[HSE12s+SOC] PdAgO2 (Pmna) (remark: doubtful: a missing or small moment may come from starting with too little spin, or none): calculated energy gap = 0.00 eV
[OFR2] Ti₂Mo₂N₃ (I4/mmm): calculated energy gap = 0.00 eV